Calculated properties

Compound & Case & Functional & Remark & Result \\
\hline
amorphous Ga-Zn oxide (Ga:Zn = 5:1) & O atom (neighbours Ga at 1.83 Å (which has 4 O), Ga at 1.96 Å (5 O), Ga at 1.97 Å (5 O)), defect-free, quenched sample 7, 1 eV broadening, energy scale calibrated to ZnO's measured peak & r2SCAN with half a core hole & not checked against measurements; a learned potential made the glass & peak cross-section of the O K-edge absorption (1st of 3 peaks) 1.07 Mb; peak cross-section of the O K-edge absorption (2nd of 3 peaks) 1.02 Mb; peak cross-section of the O K-edge absorption (3rd of 3 peaks) 0.56 Mb \\
amorphous multicomponent oxide with In, Ga and Zn cations in a mole ratio of 3:2:1 & O atom (of a hydroxyl; neighbours Ga at 1.92 Å (which has 4 O), In at 2.17 Å (6 O), In at 2.46 Å (6 O); H at 0.998 Å; 1.0 Å from the defect) at interstitial H (charge +1; as a hydroxyl; nearest metals Ga at 2.5 Å, In at 2.6 Å, Ga at 2.6 Å, In at 2.7 Å and In at 2.8 Å), 1 eV broadening, energy scale calibrated to ZnO's measured peak & LAK with a full core hole on r2SCAN geometries & not checked against measurements; a learned potential made the glass & peak cross-section of the O K-edge absorption (the only peak) 1.46 Mb \\
amorphous indium gallium oxide with an atomic In:Ga ratio of 1:5 & O atom (neighbours Ga at 1.86 Å (which has 4 O), Ga at 1.91 Å (4 O), Ga at 2.03 Å (4 O); 1.69 Å from the defect) at an O vacancy (charge +2; the missing O was bonded to 3 Ga; nearest metals Ga at 2.2 Å, Ga at 2.3 Å, Ga at 2.3 Å, Ga at 3.4 Å and In at 3.4 Å), 1 eV broadening, energy scale calibrated to ZnO's measured peak & LAK with a full core hole on r2SCAN geometries & not checked against measurements; a learned potential made the glass & peak cross-section of the O K-edge absorption (1st of 2 peaks) 1.39 Mb; peak cross-section of the O K-edge absorption (2nd of 2 peaks) 0.43 Mb \\
InGaZnO$_{4}$ (amorphous, low density, 4.75 g/cm³) & O atom (neighbours Ga at 1.80 Å (which has 4 O), Ga at 1.84 Å (4 O), Zn at 2.03 Å (4 O)), defect-free, quenched sample 6, 1 eV broadening, energy scale calibrated to ZnO's measured peak & r2SCAN with a full core hole & not checked against measurements; a learned potential made the glass & peak cross-section of the O K-edge absorption (the only peak) 1.22 Mb \\
amorphous In-Ga-Zn oxide (In:Ga:Zn = 3:1:1) & O atom (neighbours Ga at 1.83 Å (which has 4 O), Zn at 1.93 Å (4 O), In at 2.16 Å (5 O)), defect-free, quenched sample 6, 1 eV broadening, energy scale calibrated to ZnO's measured peak & LAK with a full core hole on r2SCAN geometries & not checked against measurements; a learned potential made the glass & peak cross-section of the O K-edge absorption (1st of 2 peaks) 0.91 Mb; peak cross-section of the O K-edge absorption (2nd of 2 peaks) 0.89 Mb \\
amorphous In-Ga-Zn oxide (In:Ga:Zn = 1:3:2) & O atom (neighbours Zn at 1.93 Å (which has 4 O), Zn at 1.98 Å (4 O), Zn at 1.99 Å (4 O), Zn at 2.00 Å (4 O)), defect-free, quenched sample 7, 1 eV broadening, energy scale calibrated to ZnO's measured peak & LAK with a full core hole on r2SCAN geometries & not checked against measurements; a learned potential made the glass & peak cross-section of the O K-edge absorption (1st of 3 peaks) 0.92 Mb; peak cross-section of the O K-edge absorption (2nd of 3 peaks) 1.25 Mb; peak cross-section of the O K-edge absorption (3rd of 3 peaks) 0.38 Mb \\
amorphous multicomponent oxide with In, Ga and Zn cations in a mole ratio of 1:4:1 & O atom (neighbours Ga at 1.84 Å (which has 4 O), Zn at 1.98 Å (4 O), Zn at 2.09 Å (4 O), Zn at 2.16 Å (4 O)), defect-free, quenched sample 8, 1 eV broadening, energy scale calibrated to ZnO's measured peak & r2SCAN with half a core hole & not checked against measurements; a learned potential made the glass & peak cross-section of the O K-edge absorption (1st of 3 peaks) 1.14 Mb; peak cross-section of the O K-edge absorption (2nd of 3 peaks) 1.22 Mb; peak cross-section of the O K-edge absorption (3rd of 3 peaks) 0.40 Mb \\
amorphous indium gallium oxide with an atomic In:Ga ratio of 1:1 & O atom (neighbours Ga at 1.92 Å (which has 4 O), In at 2.15 Å (5 O), In at 2.25 Å (6 O), In at 2.34 Å (6 O); 3.96 Å from the defect) at an O vacancy (charge +2; the missing O was bonded to 1 In and 2 Ga; nearest metals Ga at 2.1 Å, In at 2.3 Å, Ga at 2.4 Å, Ga at 3.0 Å and In at 3.5 Å), 1 eV broadening, energy scale calibrated to ZnO's measured peak & r2SCAN with a full core hole & not checked against measurements; a learned potential made the glass & peak cross-section of the O K-edge absorption (1st of 2 peaks) 0.87 Mb; peak cross-section of the O K-edge absorption (2nd of 2 peaks) 1.05 Mb \\
amorphous multicomponent oxide with In, Ga and Zn cations in a mole ratio of 2:1:3 & O atom (neighbours Ga at 1.90 Å (which has 5 O), Zn at 1.99 Å (4 O), Zn at 2.03 Å (4 O), In at 2.61 Å (6 O)), defect-free, quenched sample 1, 1 eV broadening, energy scale calibrated to ZnO's measured peak & r2SCAN with a full core hole & not checked against measurements; a learned potential made the glass & peak cross-section of the O K-edge absorption (1st of 3 peaks) 1.10 Mb; peak cross-section of the O K-edge absorption (2nd of 3 peaks) 0.85 Mb; peak cross-section of the O K-edge absorption (3rd of 3 peaks) 0.39 Mb \\
amorphous multicomponent oxide with In, Ga and Zn cations in a mole ratio of 1:1:2 & O atom (neighbours Zn at 1.91 Å (which has 4 O), Zn at 2.02 Å (4 O), Zn at 2.03 Å (4 O), In at 2.19 Å (5 O)), defect-free, quenched sample 8, 1 eV broadening, energy scale calibrated to ZnO's measured peak & r2SCAN with a full core hole & not checked against measurements; a learned potential made the glass & peak cross-section of the O K-edge absorption (1st of 3 peaks) 1.01 Mb; peak cross-section of the O K-edge absorption (2nd of 3 peaks) 1.08 Mb; peak cross-section of the O K-edge absorption (3rd of 3 peaks) 0.87 Mb \\
amorphous indium zinc oxide with an atomic In:Zn ratio of 2:1 & O atom (neighbours In at 2.12 Å (which has 5 O), In at 2.16 Å (6 O), In at 2.18 Å (5 O), In at 2.24 Å (5 O)), defect-free, quenched sample 2, 1 eV broadening, energy scale calibrated to ZnO's measured peak & r2SCAN with a full core hole & not checked against measurements; a learned potential made the glass & peak cross-section of the O K-edge absorption (1st of 3 peaks) 1.25 Mb; peak cross-section of the O K-edge absorption (2nd of 3 peaks) 0.70 Mb; peak cross-section of the O K-edge absorption (3rd of 3 peaks) 0.46 Mb \\
amorphous In-Ga-Zn oxide (In:Ga:Zn = 2:3:1) & O atom (neighbours Ga at 1.91 Å (which has 5 O), Ga at 1.92 Å (6 O), Ga at 1.96 Å (6 O)), defect-free, quenched sample 4, 1 eV broadening, energy scale calibrated to ZnO's measured peak & r2SCAN with half a core hole & not checked against measurements; a learned potential made the glass & peak cross-section of the O K-edge absorption (1st of 3 peaks) 1.09 Mb; peak cross-section of the O K-edge absorption (2nd of 3 peaks) 1.22 Mb; peak cross-section of the O K-edge absorption (3rd of 3 peaks) 1.16 Mb \\
amorphous gallium zinc oxide with an atomic Ga:Zn ratio of 2:1 & O atom (neighbours Ga at 1.82 Å (which has 4 O), Ga at 1.94 Å (4 O), Ga at 1.95 Å (4 O); 1.69 Å from the defect) at an O vacancy (charge +2; the missing O was bonded to 2 Ga and 1 Zn; nearest metals Ga at 1.9 Å, Ga at 2.1 Å, Zn at 2.5 Å, Ga at 3.4 Å and Ga at 3.5 Å), 1 eV broadening, energy scale calibrated to ZnO's measured peak & r2SCAN with half a core hole & not checked against measurements; a learned potential made the glass & peak cross-section of the O K-edge absorption (1st of 2 peaks) 1.56 Mb; peak cross-section of the O K-edge absorption (2nd of 2 peaks) 0.67 Mb \\
amorphous In-Ga oxide (In:Ga = 2:1) & O atom (of a hydroxyl; neighbours Ga at 1.89 Å (which has 4 O), In at 2.33 Å (6 O), In at 2.35 Å (6 O); H at 1.003 Å; 1.0 Å from the defect) at interstitial H (charge +1; as a hydroxyl; nearest metals Ga at 2.3 Å, In at 2.4 Å, Ga at 2.6 Å, In at 3.0 Å and In at 3.4 Å), 1 eV broadening, energy scale calibrated to ZnO's measured peak & r2SCAN with a full core hole & not checked against measurements; a learned potential made the glass & peak cross-section of the O K-edge absorption (1st of 4 peaks) 0.99 Mb; peak cross-section of the O K-edge absorption (2nd of 4 peaks) 1.18 Mb; peak cross-section of the O K-edge absorption (3rd of 4 peaks) 0.94 Mb; peak cross-section of the O K-edge absorption (4th of 4 peaks) 0.47 Mb \\
amorphous indium gallium oxide with an atomic In:Ga ratio of 1:2 & O atom (of a hydroxyl; neighbours Ga at 2.00 Å (which has 5 O), In at 2.19 Å (5 O), In at 2.40 Å (6 O); H at 0.986 Å; 0.99 Å from the defect) at interstitial H (charge +1; as a hydroxyl; nearest metals Ga at 2.5 Å, In at 2.6 Å, Ga at 2.6 Å, In at 2.7 Å and In at 2.9 Å), 1 eV broadening, energy scale calibrated to ZnO's measured peak & LAK with a full core hole on r2SCAN geometries & not checked against measurements; a learned potential made the glass & peak cross-section of the O K-edge absorption (1st of 2 peaks) 0.83 Mb; peak cross-section of the O K-edge absorption (2nd of 2 peaks) 1.46 Mb \\
amorphous multicomponent oxide with In, Ga and Zn cations in a mole ratio of 1:3:6 & O atom (neighbours Ga at 1.83 Å (which has 4 O), Zn at 1.85 Å (3 O), Zn at 2.01 Å (4 O); 2.59 Å from the defect) at an O vacancy (charge 0; the missing O was bonded to 2 Ga and 1 Zn; nearest metals Ga at 1.5 Å, Ga at 1.6 Å, Zn at 2.4 Å, Ga at 3.3 Å and Zn at 3.5 Å), 1 eV broadening, energy scale calibrated to ZnO's measured peak & r2SCAN with a full core hole & not checked against measurements; a learned potential made the glass & peak cross-section of the O K-edge absorption (1st of 3 peaks) 1.04 Mb; peak cross-section of the O K-edge absorption (2nd of 3 peaks) 0.72 Mb; peak cross-section of the O K-edge absorption (3rd of 3 peaks) 0.49 Mb \\
amorphous indium zinc oxide with an atomic In:Zn ratio of 1:2 & O atom (neighbours Zn at 2.02 Å (which has 4 O), Zn at 2.02 Å (4 O), Zn at 2.05 Å (4 O), In at 2.15 Å (5 O); 1.66 Å from the defect) at an O vacancy (charge +2; the missing O was bonded to 1 In and 3 Zn; nearest metals Zn at 1.8 Å, In at 2.5 Å, Zn at 2.5 Å, Zn at 2.6 Å and In at 3.3 Å), 1 eV broadening, energy scale calibrated to ZnO's measured peak & r2SCAN with a full core hole & not checked against measurements; a learned potential made the glass; includes a lasting rearrangement of the glass & peak cross-section of the O K-edge absorption (1st of 3 peaks) 0.87 Mb; peak cross-section of the O K-edge absorption (2nd of 3 peaks) 0.85 Mb; peak cross-section of the O K-edge absorption (3rd of 3 peaks) 0.41 Mb \\
amorphous indium zinc oxide with an atomic In:Zn ratio of 5:1 & O atom (neighbours In at 2.14 Å (which has 6 O), In at 2.16 Å (6 O), In at 2.17 Å (5 O), In at 2.21 Å (5 O); 3.04 Å from the defect) at an O vacancy (charge 0; the missing O was bonded to 3 In; nearest metals In at 2.3 Å, In at 2.3 Å, In at 2.4 Å, In at 2.8 Å and In at 3.2 Å), 1 eV broadening, energy scale calibrated to ZnO's measured peak & r2SCAN with a full core hole & not checked against measurements; a learned potential made the glass & peak cross-section of the O K-edge absorption (1st of 3 peaks) 1.15 Mb; peak cross-section of the O K-edge absorption (2nd of 3 peaks) 0.68 Mb; peak cross-section of the O K-edge absorption (3rd of 3 peaks) 0.61 Mb \\
amorphous In-Zn oxide (In:Zn = 1:5) & mean spectrum of 8 random O atoms, defect-free, quenched sample 1, 1 eV broadening, energy scale calibrated to ZnO's measured peak & LAK with a full core hole on r2SCAN geometries & not checked against measurements; a learned potential made the glass & peak cross-section of the O K-edge absorption (the only peak) 0.94 Mb \\
amorphous gallium zinc oxide with an atomic Ga:Zn ratio of 1:2 & O atom (neighbours Ga at 1.82 Å (which has 4 O), Ga at 1.89 Å (4 O), Ga at 1.91 Å (4 O); 2.5 Å from the defect) at an O vacancy (charge +2; the missing O was bonded to 2 Ga and 2 Zn; nearest metals Zn at 2.1 Å, Ga at 2.2 Å, Ga at 2.5 Å, Zn at 2.6 Å and Zn at 3.1 Å), 1 eV broadening, energy scale calibrated to ZnO's measured peak & r2SCAN with half a core hole & not checked against measurements; a learned potential made the glass; includes a lasting rearrangement of the glass & peak cross-section of the O K-edge absorption (1st of 2 peaks) 1.19 Mb; peak cross-section of the O K-edge absorption (2nd of 2 peaks) 0.71 Mb \\
amorphous Ga-Zn oxide (Ga:Zn = 1:5) & O atom (neighbours Ga at 1.87 Å (which has 4 O), Zn at 1.96 Å (4 O), Zn at 2.02 Å (3 O), Zn at 2.26 Å (4 O); 2.62 Å from the defect) at an O vacancy (charge 0; the missing O was bonded to 1 Ga and 2 Zn; nearest metals Ga at 1.5 Å, Zn at 1.5 Å, Zn at 1.8 Å, Ga at 3.1 Å and Zn at 3.2 Å), 1 eV broadening, energy scale calibrated to ZnO's measured peak & r2SCAN with half a core hole & not checked against measurements; a learned potential made the glass & peak cross-section of the O K-edge absorption (1st of 3 peaks) 1.11 Mb; peak cross-section of the O K-edge absorption (2nd of 3 peaks) 0.94 Mb; peak cross-section of the O K-edge absorption (3rd of 3 peaks) 0.65 Mb \\